Computed values

Compound; Functional; net change in energy since the start [eV]
Si: the Si(001) surface with 1 Al, 2 O and 1 H added, structure 67bb99; r2SCAN; 0.25